{"compound": "HfTi2Pt4Sb4", "space_group": "I-42m", "method": "DFT-HSE06", "calculated widest gap near the Fermi level [eV]": 1.474, "calculated gap between filled and empty levels [eV]": 1.474}
{"compound": "rock-salt CdS", "space_group": "Fm-3m", "system": "W substituting for Cd, 1 in 16", "method": "r²SCAN50", "remark": "doubtful: the moment doesn't fit the electron count, so bands are partly filled on this k-mesh", "calculated widest gap near the Fermi level [eV]": 2.136, "calculated gap between filled and empty levels [eV]": 0.000, "net spin moment of the cell [μB]": 3, "largest spin moment on one atom [μB]": 2.203, "expt.": "undoped CdS (wurtzite, P63mc): band gap 2.5 eV"}